Computed values

TiO$_{2}$ (anatase, 16 f.u.) with O partially replaced by 1 N and 1 F, minimum-energy arrangement among those tried, cell and ions relaxed to zero stress, Pmm2, a ≤ b along the undistorted anatase axes; PBEsol on r2SCAN+rVV10 geometries (remark: not checked against measurements); average Born effective charge of F along the a axis: -0.80 e; bb component of the Born effective charge tensor averaged over F sites: -3.31 e; average Born effective charge of F along the c axis: -1.45 e; average Born effective charge of N along the a axis: -0.97 e; bb component of the Born effective charge tensor averaged over N sites: -5.78 e; average Born effective charge of N along the c axis: -3.54 e
SrTiO$_{3}$-based perovskite alloy with 1 Y on the Ti sublattice and 1 F on the O sublattice per 8 formula units, lowest-energy configuration found, zero stress, space group P1, pseudocubic axes with a ≤ b ≤ c; PBEsol on r2SCAN+rVV10 geometries (remark: not checked against measurements); average Born effective charge of F along the a axis: -1.32 e; bb component of the Born effective charge tensor averaged over F sites: -1.30 e; average Born effective charge of F along the c axis: -2.40 e
anatase-type TiO$_{2}$ containing 1 titanium vacancy and 4 O-site F for every 8 formula units, minimum-energy configuration among those examined, symmetry P2, at zero applied stress, ideal anatase axes ordered a ≤ b; PBEsol on r2SCAN+rVV10 geometries (remark: not checked against measurements); average Born effective charge of F along the a axis: -1.72 e; bb component of the Born effective charge tensor averaged over F sites: -1.72 e; average Born effective charge of F along the c axis: -1.33 e